{"compound": "NiSi (nickel monosilicide)", "space_group": "Pmmn, no. 59", "system": "palladium-for-nickel substitution (Pd_Ni), 1/16 substitution", "method": "r2SCAN", "length of lattice vector a [angstrom]": 2.979, "lattice constant b [angstrom]": 3.293, "unit cell dimension c [angstrom]": 4.692, "average of the 6 shortest interatomic distances from the doping site [angstrom]": 2.447, "lattice volume change on a per-atom basis [%]": 1.751}
{"compound": "Zr3FeAl3Si2", "space_group": "P-62m, no. 189", "method": "PBEsol", "E_f [eV per atom]": -0.70}